According to DD-PBE0 on HSE06 geometries, Cd on In's site in bixbyite In2O3 (space group Ia-3) (charge 0, spin 1/2, on the In site with 6 O at a mean 2.19 Å, about C2 symmetry, nucleus: In with 6 O at 2.13 to 2.20 Å, 4.14 Å from the atom with the most spin, mean of 2 alike) (remark: the isotropic part lacks core polarization) has a ¹¹⁵In isotropic hyperfine constant of -27.0 MHz and an axial hyperfine parameter b for indium-115 (with A∥ = a + 2b) of -0.46 MHz.